First-principles data

formula; case; method; remark; initial-state Al 2p binding-energy shift caused by the defect (one atom 3.0 Å from the defect's centre) [eV]; initial-state Ga 2p binding-energy shift caused by the defect (one atom 3.1 Å from the defect's centre) [eV]; initial-state O 1s binding-energy shift caused by the defect (one atom 3.1 Å from the defect's centre) [eV]; initial-state O 1s binding-energy shift caused by the defect (one atom 3.2 Å from the defect's centre) [eV]; initial-state Ga 2p binding-energy shift caused by the defect (one atom 3.2 Å from the defect's centre) [eV]; initial-state Ga 2p binding-energy shift caused by the defect (one atom 3.4 Å from the defect's centre) [eV]
Al2O3/Al0.25Ga0.75N(0001) stack; "Ga dangling bond (backed by three N) with added F (charge 0; 0.2 Å into the Al0.25Ga0.75N from the interface at the Ga face (0001) of Al0.25Ga0.75N; nearest its centre are F at 0.9 Å, Ga at 0.9 Å and N at 2.2 Å) in a stack"; PBEsol on HSE06 geometries; "atoms' shifts narrowly missed their lab check; one small model of the interface; the glass has partly ordered"; 0.01; 0.01; -0.26; -0.43; 0.08; 0.08